Computed values

tetragonal SrNi2Ga2 (I4/mmm) by r2SCAN → L* value 76, a* coordinate in CIELAB color space 1, color parameter b* 5, CIELAB chroma C* 5
orthorhombic K2RuO4 (Pnma) by r2SCAN → first-neighbor distance r(Ru–O) 1.76 angstrom, first-neighbor distance r(K–O) 2.59 angstrom
CsRb2YI6 (R3) by r²SCAN+rVV10 → E_above_hull 63 meV/atom, cohesive energy E_c 3.22 eV/atom, density 3.72 g/cc, SOC-corrected formation energy -1.649 eV/atom
tetragonal TlAcF4 (I41/amd) by r²SCAN shifted to the HSE06 gap → photon energy at which the direct absorption coefficient reaches 1 μm⁻¹ 5.87 eV, computed E_onset − E_g 0.12 eV, photon energy at which the direct absorption coefficient reaches 10 μm⁻¹ 6.02 eV, direct contribution to the absorption coefficient at 589 nm 0.00 per μm, theoretical maximum power conversion efficiency of a 0.5 μm thick solar cell from direct absorption 0.0 %